First-principles data

| Crystal | Space group | Functional | ρ_calc [g/cm^3] | Average nearest-neighbor distance ⟨d_NN⟩ [angstrom] | Cell length a [angstrom] | b [angstrom] | Lattice constant c [angstrom] | Interaxial angle β in the conventional cell [degrees] |
|---|---|---|---|---|---|---|---|---|
| In3GaTa4O16 | C2 | HSE06 | 8.227 | 1.952 | 9.540 | 11.52 | 6.936 | 132.4 |